crystal & symmetry & functional & E_form [eV/atom] \\
\hline
trigonal As₃Be₃La & P3̄1m & r2SCAN meta-GGA & -0.7 \\
Sr2Cd3I10 & C2/m & HSE06+D3 & -1.1 \\